Simulation summary

crystal & case & method & remark & equilibrium C-H bond length, charge state 0 [angstrom] & harmonic C-H stretch frequency at charge 0 [cm-1] & anharmonic C–H stretching frequency, charge state 0 [cm-1] & harmonic C-D stretch wavenumber at charge state 0 [cm-1] & anharmonic C-D stretching frequency, charge state 0 [cm-1] \\
\hline
a C dangling bond (backed by three Si) with added CH3 near the interface of SiO2 on the polar faces of 4H-SiC & 0.9 Å into the 4H-SiC from interface 2, the C face, (000-1), of 4H-SiC against SiO2 & r2SCAN meta-GGA & one site in one model; its depth differs with its charge; this method missed its lab check & 1.072 & 3282 & 3173 & 2410 & 2351 \\